Calculated properties

According to a mean-field microkinetic model on RPBE//rev-vdW-DF2 (worse than guessing on published processes), thermal ALD of NiSi on Ni/Si-terminated NiSi(010) (axes b < a < c) from Ni(EtCp)2, then SiH3N(CH3)2 (doses: 10 Pa for 2 s then 100 Pa for 10 s, with 5 s purges) (remark: this model missed its lab check; may include a sideways shift of the top layer, which this method favours; growth from the precursor alone may be false; the model has no sink for the precursor's carbon, so any that stays limits growth; no growth of NiSi; that may be false, as this functional puts deposition too far uphill) has a net Ni growth per cycle (200 °C) of 0.00 atoms/nm², a net Si growth per cycle (200 °C) of 0.00 atoms/nm², a net Ni growth per cycle (300 °C) of 0.00 atoms/nm², a net Si growth per cycle (300 °C) of 0.00 atoms/nm², a net Ni growth per cycle (400 °C) of 0.00 atoms/nm² and a net Si growth per cycle (400 °C) of 0.00 atoms/nm².

At the r2SCAN ΔSCF on r2SCAN+rVV10 geometries level, an Al atom (bonded to O and 2 C, and to O of the surface) of intact adsorbed AlMe2(OiPr) on α-cristobalite SiO2(101) with 4.9 F per nm² (coverage 0.61 per nm²) (remark: not checked against measurements) shows a core-level Al 2p3/2 binding-energy shift (relative to Al bonded to O and 2 C in gaseous AlMe2(OiPr)) of 0.57 eV, an initial-state part of the Al 2p3/2 shift (relative to Al bonded to O and 2 C in gaseous AlMe2(OiPr)) of 1.31 eV and a final-state (screening) part of the Al 2p3/2 shift (relative to Al bonded to O and 2 C in gaseous AlMe2(OiPr)) of -0.74 eV.

According to r2SCAN+rVV10, the reaction N-H* + In(acac)3 → N-In(acac)2* + Hacac (first ligand exchange) on β-Si3N4(0001) with 6.0 NH2 and 6.0 NH per nm² (1.50 nm² cell) has a change in the cell's outward dipole (after the step, with any gaseous product gone, from the surface before the step) of 0.35 e Å.

According to rev-vdW-DF2//r2SCAN+rVV10, the etch step (*C)3CH + H2O(g) → (*C)2CH(OH) + *CH (H2O breaking the C-C back bond) on diamond(111) with one H on each top C atom (cell area 0.88 nm²) (remark: not checked against measurements) has an adsorption energy before reaction (negative if bound) of -0.10 eV, a reaction energy (from the separated reactants to the product) of 5.36 eV and a reaction energy (from the separated reactants to the product, at the best site found) of 5.26 eV.

According to r²SCAN, a Zn atom (bonded to 4 O; 2.49 Å from the defect) at interstitial H (charge +1; as a hydroxyl; nearest metals Zn at 2.2 Å, Zn at 2.4 Å, Zn at 2.4 Å, Zn at 2.5 Å and Zn at 3.2 Å) in amorphous In-Ga-Zn-O (In:Ga:Zn = 2:1:3) (remark: such values missed their lab check; a learned potential made the glass; includes a lasting rearrangement of the glass) has a quadrupole coupling C_Q of ⁶⁷Zn of -18.1 MHz and a field-gradient asymmetry η of 0.44.

According to optB88-vdW//rev-vdW-DF2, AlI3 on the Al-terminated CuAl2(001) slab (θ phase, initial Cl adatom density 8.2 per nm²) (supercell area of 1.46 nm²) (remark: the same calculation in rev-vdW-DF2 missed its lab check on clean surfaces; the surface itself rearranges; the layer rearranges into a higher form than its reference, and a lower one may exist; an adsorbed state may be short-lived; it binds differently on the clean surface) has a change in adsorption energy from the clean surface (positive if weaker) of 1.01 eV.

According to r2SCAN ΔSCF on r2SCAN+rVV10 geometries, a C atom (in C4H10Al; bonded to 3 H and C; C-C 1.54 Å) of the adsorbed product of the step O-H* + AlEt3 → O-AlEt2* + C2H6 on amorphous Ta2O5 with 4.7 OH per nm² (coverage 0.79 per nm²) (remark: its lab check passed, but had no case like this; one small patch, and a learned potential made the glass; the surface is metastable, as it has a lower form; the product may have lower forms) has a core-level C 1s binding energy (from the vacuum level of the adsorbate-free surface, calibrated to one measured line) of 288.70 eV.

According to TASK on r2SCAN+rVV10 geometries, a RuAl/Hf0.5Zr0.5O2/RuAl capacitor (polar Pca2_1 (001) film, (110) electrodes, short-circuited) (8 cation planes thick, ordered alloy, CsCl-type RuAl strained to fit the film, abrupt single-domain model, polarization counted from cubic fluorite, with 1/2 O removed and 1/2 F added for each outermost cation at its top interface, at the bottom electrode) (remark: the same calculation in r2SCAN+rVV10 missed its lab check; includes any change in the interface's bonding) has a change in the electron barrier on polarization switching (pointing away from the electrode minus toward it) of 0.01 eV.

According to RPBE//r2SCAN+rVV10, the reaction La(C2H5)2* + Cl* + C2H6(g) → La(C2H5)3* + HCl(g) at a top La atom (originally bonded to 8 Cl) on LaCl3(10-10) (1.96 nm² cell) (remark: not checked against measurements) has a reaction energy of the ligand's uptake of 3.29 eV.

According to r2SCAN+rVV10, Mo(100) slab, initially bare, with H surface coverage of 1.3 atoms per square nanometre (0.79 nm² supercell) (remark: from a provisional projection; r2SCAN+rVV10's magnetism here may be an artefact) has a mean ICOHP of the intact back bonds to Mo before the modification (surface Mo bonded to 1 H of the added atoms) of -2.18 eV and a mean ICOHP of the intact back bonds to Mo after the modification (surface Mo bonded to 1 H of the added atoms) of -1.92 eV.

According to r2SCAN on r2SCAN+rVV10 geometries, one NH3 molecule in amorphous As2Se3 (at one cell's lowest site, centred 2.97 Å from the nearest atom of the undisturbed glass, closest contact N to As 2.64 Å) (remark: not checked against measurements; a learned potential made the glass) has a solution energy (from the free gas, negative if bound) of -0.29 eV.

At the RPBE on r2SCAN geometries level, an Li atom inserted into amorphous TiSi (relaxed from the largest voids, site-averaged) (remark: the same calculation in r2SCAN missed its lab check; a learned potential made the glass; single hops understate the barrier to diffusion) shows a barrier of the easiest single hop of 1.11 eV and a solution energy at the easiest hop's saddle (against bulk Li) of 1.59 eV.

According to r²SCAN, the complex formed by F replacing O and B replacing Mg in magnesium oxide (charge +2, Cs symmetry, local vibrational mode: the 4th highest of 4) (remark: its lab check passed, but had no case like this) has an isotope shift of the harmonic wavenumber (¹⁰B in place of ¹¹B at the defect's B) of 21.7 cm-1.

According to r2SCAN+rVV10 on rescaled r2SCAN geometries, the V_Al–I complex in AlOs in Pm-3m (I coordination: 8 Os + 6 Al, incl. E_f of the Al vacancy, μ_I from I2(g), μ_Al from elemental Al) (remark: not checked against measurements) has a solution energy (without zero-point energy) of 4.55 eV and a solution energy (with zero-point energy from r2SCAN) of 4.58 eV.

According to r²SCAN, the complex formed by the H interstitial and the H interstitial in alpha-tin monoxide (charge 0, C4v symmetry, local vibrational mode: the 2nd highest of 3, mainly a rattling of the whole H2 molecule) (remark: rough, as the stretch pulls hard on its neighbours) has a harmonic wavenumber of 854 cm-1 and a harmonic wavenumber (D in place of H at both of the defect's H) of 612 cm-1.

At the optB88-vdW//rev-vdW-DF2 level, the reaction AlH3(N(CH3)3)* → AlH3* + N(CH3)3* on Al/Ni-terminated NiAl(110) precovered with 0.6 iPr-amd per nm² (1.64 nm² cell, iPr-amd: N,N'-diisopropylacetamidinate) (remark: the same calculation in rev-vdW-DF2 missed its lab check on clean surfaces' barriers; only an estimate, as no saddle converged) shows an activation barrier from the adsorbed reactant of 0.60 eV and an energy of the transition state relative to the gas-phase reactant of -1.24 eV.